First-principles data

We ran DFT (PBEsol) on NaCuH2S2 in C2 and found that its harmonic average of the effective mass of holes over crystal directions is 1.661 m_e.
We ran r2SCAN meta-GGA on hexagonal zirconium silicate in P-6m2 (at the lattice parameters of GeSiO4) and found that its harmonic average of the effective mass of holes over crystal directions is 1.900 m_e.
When Rb2NaBiF6 in P4/mmm is calculated with DFT (PBEsol), the harmonic average of the effective mass of holes over crystal directions is 0.529 m_e.
We ran LDA+U on orthorhombic Sr2ZrTiO6 in Amm2 and found that its harmonic average of the effective mass of holes over crystal directions is 1.727 m_e.